crystal  symmetry  functional  result
Mg4Ag5Au  C2/m, No. 12  DFT-r2SCAN  C11 109 GPa; C12 72.2 GPa; C13 62.0 GPa; C22 138 GPa; C23 33.5 GPa; C33 139 GPa
Zr2Pd2Zn  P4/mbm  DFT-r2SCAN  C11 175 GPa; C12 114 GPa; C13 122 GPa; C33 178 GPa; C44 47.8 GPa; C66 53.0 GPa
Zr2PtSi2  Immm  DFT-r2SCAN  C44 124 GPa; C55 101 GPa; C66 110 GPa
KFeBP2O8(OH)  P21/c, No. 14  r²SCAN+U  C44 23.2 GPa; C55 31.0 GPa; C66 45.6 GPa; C15 28.8 GPa; C25 14.1 GPa; C35 25.6 GPa
WPd2Au  P4/mmm, No. 123  DFT-r2SCAN  C11 364 GPa; C12 103 GPa; C13 160 GPa; C33 259 GPa; C44 74.5 GPa; C66 41.2 GPa
Y2Ru2Ge  C2/c, No. 15  DFT-r2SCAN  C46 9.7 GPa
NdY3S6  P21/m, No. 11  DFT-r2SCAN  C11 127 GPa; C12 37.7 GPa; C13 56.0 GPa; C22 134 GPa; C23 50.7 GPa; C33 138 GPa
TaCoNiIr  Pmmm  DFT-r2SCAN  C11 394 GPa; C12 188 GPa; C13 237 GPa; C22 387 GPa; C23 174 GPa; C33 441 GPa
Sc3RuC4  C2/m, No. 12  DFT-r2SCAN  C46 1.8 GPa
C12H8Cl2MnN4  P21/c, No. 14  r²SCAN+rVV10  C11 30.7 GPa; C12 8.6 GPa; C13 7.5 GPa; C22 28.6 GPa; C23 15.3 GPa; C33 27.6 GPa
CuCoTeO6  Pc, No. 7  r²SCAN+U  C44 126 GPa; C55 124 GPa; C66 196 GPa; C15 1.7 GPa; C25 0.5 GPa; C35 0.4 GPa
SrRh6SiBi3  P-6m2, No. 187  DFT-r2SCAN  C11 208 GPa; C12 107 GPa; C13 107 GPa; C33 202 GPa; C44 69.9 GPa